Simulation summary

When Na2LiVH6 in Fm-3m, No. 225 is calculated with LDA (VWN), the density of states N(E) averaged over approximately E_F ± 0.2 eV is 0.643 states/eV per atom, the spin polarization ratio near the Fermi energy is 100 % and the max. atomic spin moment m_s is 1.677 μB.